We ran LAK on r2SCAN geometries on an O atom (bonded to 1 In, 2 Ga and 1 Zn; 3.83 Å from the defect) at an O vacancy holding one H (charge -1; as H on metal; the missing O was bonded to 1 In, 1 Ga and 1 Zn; nearest metals In at 1.8 Å, Zn at 1.9 Å, Ga at 2.1 Å, In at 2.7 Å and In at 3.5 Å) in amorphous-phase InGaZnO4 (remark: such values missed their lab check; a learned potential made the glass; it may ionize in a larger cell; metals trap two of the electrons, and in HSE06 such forms are almost never as stable as charge +1) and found that its quadrupole coupling C_Q of ¹⁷O is -2.89 MHz.